DFT results

[r2SCAN ΔSCF on r2SCAN+rVV10 geometries] adsorbate-free Rh (111) facet, O atom (bonded to C; one of 2 alike) of intact adsorbed CoCp(CO)2, coverage 1.01 × 10¹⁴ cm⁻² (remark: its lab check passed, but had no case like this; at best metastable, as a reacted form is lower): BE(O 1s) relative to the Fermi edge with single-line experimental calibration = 531.14 eV
[scalar-relativistic CCSD(T)] isolated neutral Kr–Au atom pair, lowest-lying state found, measured from the free-atom dissociation limit (remark: not checked against measurements): interaction potential at an internuclear distance of 0.5 Å = 3356.0 eV, interaction potential at an internuclear distance of 0.6 Å = 1789.5 eV, interaction potential at an internuclear distance of 0.7 Å = 1037.0 eV, interaction potential at an internuclear distance of 0.8 Å = 629.6 eV, interaction potential at an internuclear distance of 0.9 Å = 387.7 eV, interaction potential at an internuclear distance of 1 Å = 241.2 eV